Crystal, Symmetry, Method, Elastic constant C33 [GPa], Elastic constant C44 [GPa], Poisson's ratio (Hill average), Longitudinal speed of sound in a polycrystal [km/s], Transverse speed of sound in a polycrystal [km/s], Elastic Debye temperature [K]
Cu3TaS3Te, R3m, GGA-PBEsol, 75.85, 35.03, 0.240, 3.760, 2.199, 262.2